Simulation summary

HSE run on baddeleyite-type hafnia, substitutional Bi impurity at the Hf site (Bi(Hf)), charge 0, spin 1/2, about C1 symmetry, nucleus: O with 2 Hf at 2.06 to 2.07 Å and 1 Bi at 2.19 Å, 2.19 Å from the atom with the most spin (remark: this charge is never the stable one; the sign means little, as η is near 1) finished: ¹⁷O quadrupolar coupling constant C_Q = -2.35 MHz, EFG asymmetry parameter η = 0.92
HSE06-D3(BJ)//r2SCAN+rVV10 run on OH-terminated amorphous SiO₂ (4.1 OH nm⁻²), etch step (*O)SiF3 + Cl2(g) → *OCl + SiClF3(g) (Cl2 breaking the last Si-O back bond; once the site has reacted with 1 HF), initial d(Si-F) = 1.56, 1.57, 1.58 Å and d(Si-O) = 1.59 Å at the reacting Si, 1.59 Å bond broken, cell area 1.45 nm² (remark: r2SCAN+rVV10 missed its lab check on barriers; a lower path may exist; one patch of a glass that a learned potential made; one site of one small amorphous model; the surface is metastable, as it has a lower form) finished: intrinsic activation barrier (referenced to the adsorbed reactants) = 3.74 eV, saddle-point energy relative to the separated-reactant asymptote = 3.39 eV, E(TS) − E(adsorbed products) = 2.26 eV, maximum energy increase from any state to any later state along the reaction path, counting desorption = 3.74 eV